Computed values

SiMe3(OMe) adsorbed on amorphous SiO2 with 4.1 F per nm², coverage 0.69 per nm², intact
functional: ωB97M-V//r2SCAN+rVV10
remark: not checked against measurements; one small patch, and a learned potential made the glass; the surface is metastable, as it has a lower form
adsorption energy (negative if bound): -0.76 eV